NiP2 (Pnnm) was studied in r2SCAN, where its unit cell dimension a equals 4.362 Å, its b equals 5.449 Å and its cell length c equals 3.462 Å.

Within r2SCAN, a N atom occupying an O lattice site (N<sub>O</sub>) in Ag<sub>5</sub>Pb<sub>2</sub>O<sub>6</sub> (No. 162) (1 in 12) is found to have a unit cell dimension a of 5.942 Å, a cell length c of 6.437 Å, an average of the 4 shortest interatomic distances from the doping site of 2.164 Å and a ΔV<sub>atom</sub>/V<sub>atom</sub> of -0.922 %.

Cd substituting for Cu (next to 3 Ag, 3 Co and 6 Cu) in CoAg2Cu (P3m1) (8.33% Cd) was studied in r2SCAN, where its unit cell dimension a equals 2.753 Å, its cell length c equals 26.67 Å and its ΔV<sub>atom</sub>/V<sub>atom</sub> equals 1.336 %.

Within r2SCAN, a Mn atom occupying a Cr lattice site (Mn<sub>Cr</sub>) in Na<sub>3</sub>CrH<sub>6</sub> (No. 148) (1 in 7) is found to have a unit cell dimension a of 5.426 Å, a cell length c of 13.08 Å, an average of the 6 shortest interatomic distances from the doping site of 1.651 Å and a ΔV<sub>atom</sub>/V<sub>atom</sub> of -0.724 %.

Ti substituting for Nb (next to 2 Nb, 4 Ni and 6 Rh) in NbRhNi (Amm2) (8.33% Ti) was studied in r2SCAN, where its unit cell dimension a equals 3.885 Å, its b equals 3.581 Å, its cell length c equals 12.04 Å, its average of the 12 shortest interatomic distances from the doping site equals 2.719 Å and its ΔV<sub>atom</sub>/V<sub>atom</sub> equals -0.513 %.

An Au atom occupying a Co lattice site (Au<sub>Co</sub>) in Ru<sub>6</sub>CoCuAl<sub>8</sub> (No. 123) (1 in 4) was studied in PBEsol, where its unit cell dimension a equals 4.179 Å, its cell length c equals 11.94 Å, its average of the 8 shortest interatomic distances from the doping site equals 2.664 Å and its ΔV<sub>atom</sub>/V<sub>atom</sub> equals 0.811 %.

Within r2SCAN, LaPt2Ga (Pnma) is found to have a unit cell dimension a of 7.304 Å, a b of 4.259 Å and a cell length c of 10.70 Å.

Within r2SCAN, Au7ZnIn2Sb2 (Fmmm) is found to have a unit cell dimension a of 5.654 Å, a b of 5.655 Å and a cell length c of 32.95 Å.

WMo (P4/nmm) was studied in r2SCAN, where its unit cell dimension a equals 4.469 Å and its cell length c equals 6.318 Å.

Within r2SCAN, an In atom occupying a Zn lattice site (In<sub>Zn</sub>) in Sr<sub>2</sub>ZnNSb (No. 11) (1 in 8) is found to have a unit cell dimension a of 7.119 Å, a b of 4.211 Å, a cell length c of 8.903 Å, an avg. dopant–NN distance of 2.103 Å and a ΔV<sub>atom</sub>/V<sub>atom</sub> of 1.309 %.

An In atom occupying a Ga lattice site (In<sub>Ga</sub>) (next to 3 As and 1 Sb) in Ga<sub>5</sub>Al<sub>2</sub>As<sub>3</sub>Sb<sub>4</sub> (No. 44) (1 in 10) was studied in r2SCAN, where its unit cell dimension a equals 4.234 Å, its b equals 29.64 Å, its cell length c equals 5.951 Å, its average of the 4 shortest interatomic distances from the doping site equals 2.687 Å and its ΔV<sub>atom</sub>/V<sub>atom</sub> equals 1.498 %.

A Zr atom occupying an In lattice site (Zr<sub>In</sub>) in InBi (No. 129) (1 in 16) was studied in PBEsol, where its unit cell dimension a equals 4.962 Å, its cell length c equals 4.659 Å, its average of the 12 shortest interatomic distances from the doping site equals 3.354 Å and its ΔV<sub>atom</sub>/V<sub>atom</sub> equals -2.092 %.

A Ga atom occupying a Si lattice site (Ga<sub>Si</sub>) in CdI2-type SiS<sub>2</sub> (1 in 9) was studied in r2SCAN+D3(BJ), where its unit cell dimension a equals 3.283 Å, its cell length c equals 5.877 Å, its average of the 6 shortest interatomic distances from the doping site equals 2.407 Å and its ΔV<sub>atom</sub>/V<sub>atom</sub> equals 1.017 %.

Within r2SCAN, Ag<sub>5</sub>Al<sub>2</sub> (No. 139) is found to have a unit cell dimension a of 3.041 Å, a cell length c of 25.10 Å, a calculated density of 8.489 g/cm^3, an average nearest-neighbor distance of 2.753 Å and a shortest interatomic distance d<sub>min</sub> of 2.729 Å.

I substituting for Te in tetradymite (Bi2Te2S) (R-3m) (1 in 14) was studied in r2SCAN+D3(BJ), where its unit cell dimension a equals 4.309 Å, its cell length c equals 30.09 Å, its average of the 3 shortest interatomic distances from the doping site equals 3.240 Å and its ΔV<sub>atom</sub>/V<sub>atom</sub> equals 1.316 %.

Within r2SCAN, a Br atom occupying a S lattice site (Br<sub>S</sub>) (5-fold site) in CsLiMgS<sub>2</sub> (No. 12) (1 in 12) is found to have a unit cell dimension a of 13.45 Å, a b of 4.165 Å, a cell length c of 10.49 Å, an average of the 5 shortest interatomic distances from the doping site of 2.704 Å and a ΔV<sub>atom</sub>/V<sub>atom</sub> of 2.015 %.

Rb<sub>3</sub>HCl<sub>2</sub> (No. 164) was studied in HSE06, where its unit cell dimension a equals 4.579 Å, its cell length c equals 11.23 Å, its calculated density equals 2.674 g/cm^3, its average nearest-neighbor distance equals 3.212 Å and its shortest interatomic distance d<sub>min</sub> equals 3.127 Å.

PtPdS<sub>4</sub> (No. 12) was studied in r2SCAN+D3(BJ), where its unit cell dimension a equals 11.14 Å, its b equals 3.517 Å and its cell length c equals 6.088 Å.

Sc<sub>5</sub>CoAg<sub>4</sub> (No. 123) was studied in r2SCAN, where its unit cell dimension a equals 3.308 Å, its cell length c equals 17.41 Å, its calculated density equals 6.233 g/cm^3, its average nearest-neighbor distance equals 2.896 Å and its shortest interatomic distance d<sub>min</sub> equals 2.780 Å.

CaMgCu (P21/c) was studied in r2SCAN, where its unit cell dimension a equals 6.526 Å, its b equals 5.710 Å and its cell length c equals 7.922 Å.

A Sb atom occupying a Ge lattice site (Sb<sub>Ge</sub>) in KGeH<sub>3</sub> (No. 11) (1 in 6) was studied in HSE06, where its unit cell dimension a equals 5.028 Å, its b equals 5.350 Å, its cell length c equals 7.039 Å, its average of the 3 shortest interatomic distances from the doping site equals 1.852 Å and its ΔV<sub>atom</sub>/V<sub>atom</sub> equals 2.056 %.

Within HSE06, a S atom occupying a Cl lattice site (S<sub>Cl</sub>) (12-fold site) in Ba<sub>2</sub>SrCl<sub>6</sub> (No. 189) (2.78% S) is found to have a unit cell dimension a of 8.058 Å, a cell length c of 4.509 Å, an average of the 12 shortest interatomic distances from the doping site of 3.410 Å and a ΔV<sub>atom</sub>/V<sub>atom</sub> of 0.236 %.

Zn3SSe2 (I-4m2) was studied in HSE06, where its unit cell dimension a equals 3.967 Å, its cell length c equals 16.82 Å, its calculated density equals 4.846 g/cm^3, its average nearest-neighbor distance equals 2.416 Å and its shortest interatomic distance d<sub>min</sub> equals 2.375 Å.

Within HSE06, a Fe atom occupying a vanadium lattice site (Fe<sub>V</sub>) (10-fold site) in SrV<sub>3</sub>O<sub>7</sub> (No. 59) (16.7% Fe) is found to have a unit cell dimension a of 5.283 Å, a b of 10.35 Å, a cell length c of 5.661 Å, an avg. dopant–NN distance of 1.708 Å and a ΔV<sub>atom</sub>/V<sub>atom</sub> of 0.603 %.